Computed values

compound & symmetry & functional & remark & mixing energy relative to Na$_{2}$YAgI$_{6}$ and Na$_{2}$YAgBr$_{6}$ in the R3 structure [meV/atom] \\
\hline
Na$_{2}$YAgI$_{2}$Br$_{4}$ & P1 & MACE-MPA-0 (machine-learned potential) & doubtful: the cell and its end members may not have kept one structure & -4.195 \\